[PBEsol] Ti2TaRh (space group Ama2): cell volume per atom = 15.6 Å^3/atom
[optB88-vdW] WSnTe4 (space group Cm): density of states within about 0.2 eV of the Fermi energy = 0.539 states/eV per atom
[HSE06] Na4CdAs2 (space group R-3m): CBM effective mass = 0.17 m_e
[PET-OMat-S (machine-learned potential)] InGa4N2As3 (space group Imm2): cell volume per atom = 19.2 Å^3/atom
[HSE06] Sc3FeS6 (space group R-3), spins ferromagnetic (remark: doubtful: it includes the strain energy of another functional's geometry): formation enthalpy = -1.57 eV per atom
[optB88-vdW] Cu4CdHgBr8 (space group Amm2): formation enthalpy = -0.72 eV per atom
[optB88-vdW] YSc4GaN6 (space group P3m1): direction-averaged hole mass m_h (harmonic mean) = 0.618 m_e
[TM] ZrTa3C4 (space group Pm-3m): formation enthalpy = -0.78 eV per atom
[LDA] Ca2MnSe3 (space group Cmcm), ferromagnetic: maximum spin magnetic moment on a single atom = 4.019 μ_B
[DD-RSH-CAM] vanadyl arsenate (space group P4/nmm), in the VPO5 lattice: calculated smallest direct gap = 5.718 eV, median optical transition energy E_med = 10.60 eV
[HSE06] Sn6SSeTe4 (space group Cm): calculated smallest direct gap = 0.305 eV
[LDA] AuAlSiO4 (space group I-4) (remark: doubtful: it includes the strain energy of another functional's geometry): formation enthalpy = -2.35 eV per atom
[PBEsol] V7Pd9 (space group I4/mmm), in the Mn7Pd9 lattice: density of states within about 0.4 eV of the Fermi energy = 1.177 states/eV per atom
[PBEsol] NbWMn2 (space group P4/mmm), ordered, space group P4/mmm, 67% unlike pairs: formation enthalpy = -0.03 eV per atom
[TASK] PAt3 (space group R-3): calculated E_gap = 1.79 eV
[PBEsol] Li2GeTe3 (space group Cc): cell volume per atom = 27.7 Å^3/atom
[HSE06] PbCd2HgSe4 (space group Fmm2): lattice parameter along the a axis = 8.958 angstrom, cell length b = 8.954 angstrom, c-axis length = 12.65 angstrom, crystal density = 6.209 g cm⁻³, ⟨d_NN⟩ = 2.713 angstrom
[r2SCAN-L] MnGe3S2Te2 (space group R-3m): maximum spin magnetic moment on a single atom = 4.397 μ_B
[HLE17] CaAu2Al (space group P63/mmc): density of states within about 0.2 eV of the Fermi energy = 0.416 states/eV per atom
[PBEsol] Ti3NbCu2 (space group P4/mmm): lowest q = 0 optical phonon frequency ν_opt (minus sign if imaginary) = 100.1 cm^-1
[HSE06] YPd4Cu2Si (space group R-3m): calculated E_gap = 0.00 eV
[HSE06] Ag3AuSb4Te4 (space group P1), Cm ordering: density of states within about 0.4 eV of the Fermi energy = 0.230 states/eV per atom
[rev-vdW-DF2] In4S2Se3Te (space group Pm), 4.5 GPa: R at 589 nm = 37.43 %, refractive index at 589 nm = 3.861, imaginary refractive index (589 nm) = 1.025, refractive index at 193 nm = 1.614, imaginary refractive index (193 nm) = 2.202
[WC] B20 chromium monogermanide, (001) biaxial strain, ε = -3%: net magnetization = 0.33 μ_B/atom
[MGGAC] T1-pentamolybdenum trisilicide, +1.5% [110] uniaxial strain: density of states within about 0.4 eV of the Fermi energy = 0.613 states/eV per atom
[M11-L] ZrTaW2C4 (space group C2/m): density of states within about 0.2 eV of the Fermi energy = 0.227 states/eV per atom
[LDA] VPt4Se8Te2 (space group P3m1): density of states within about 0.4 eV of the Fermi energy = 0.445 states/eV per atom, spin polarisation in the vicinity of the Fermi level = 33.82 %, maximum spin magnetic moment on a single atom = 1.434 μ_B
[PET-OMat-S (machine-learned potential)] Sc4RuCo (space group I422), 4 GPa: bulk modulus K = 100 GPa
[LDA] C6H4ClNO (space group P21), 1.5 GPa (remark: doubtful): direction-averaged hole mass m_h (harmonic mean) = 4.251 m_e
[HSE06] Cd4MnSe4Te (space group I-4): lattice parameter along the a axis = 9.771 angstrom, c-axis length = 6.180 angstrom, crystal density = 5.336 g cm⁻³, ⟨d_NN⟩ = 2.635 angstrom
[r2SCAN+rVV10] Fe4STe3 (space group P4mm): net magnetization = 1.39 μ_B/atom
[SevenNet-l3i5+D3(BJ) (machine-learned potential)] InGaS3 (space group Cmc21), -2.4% biaxial strain in the (010) plane: cell volume per atom = 21.6 Å^3/atom